Computed values

Compound  Case  Functional  Remark  Harmonic vibrational frequency [cm^-1]
α-cristobalite SiO₂(101) slab bearing 4.9 single silanols (≡Si-OH) per square nanometer of surface  band of the bend of OH bonded to Hf and Si (mixed with the O-C stretch of CH3 bonded to O; one mode per cell) at the reacting site after the step O-Hf(OMe)3* + H2S → O-Hf(OMe)2(SH)* + MeOH (earlier: Hf(OMe)4 monomer binds at O-H and loses OMe as MeOH), 1.6 nm² cell  rev-vdW-DF2  such values missed their lab check in r2SCAN+rVV10; the product may have lower forms  1100